At the r2SCAN+rVV10 level, the etch step (*O)3SiF + HF(g) → (*O)2SiF2 + *OH (HF breaking the Si-O back bond, with a neighbouring group of the surface as the proton's relay) on amorphous SiO2 with 4.1 OH per nm² (at a site where one Si atom starts bonded to F at 1.59, O at 1.60, O at 1.63, O at 1.63 Å, 1.45 nm² cell) (remark: one patch of a glass that a learned potential made; one site of one small amorphous model; the reference surface relaxed to a lower form; the surface is metastable, as it has a lower form) shows a Si-F distance of the newly formed bond in the product of 1.58 angstrom, a length of the new O-H bond in the product (shorter of two) of 0.96 Å and a length of the new O-H bond in the product (longer of two) of 0.96 Å.
At the r2SCAN+rVV10 level, the etch step (*Si)SiH2F → *SiF + SiH2(g) (SiH2 leaving) on Si(111) capped by a monolayer of H, one on each topmost Si (in-plane supercell area: 1.15 nm2) (remark: a structure isn't fully relaxed) shows a Si-F distance of the newly formed bond in the product of 1.62 angstrom.